{"formula": "half-Heusler FeNbSb", "xc": "rev-vdW-DF2", "spin moment at the Nb site [μ_B]": 0.00, "spin moment at the Fe site [μ_B]": 0.00}
{"formula": "Mn2Nb Laves phase", "xc": "PBE0", "spin moment at the Nb site [μ_B]": 0.50, "spin moment at the Mn site [μ_B]": 4.00}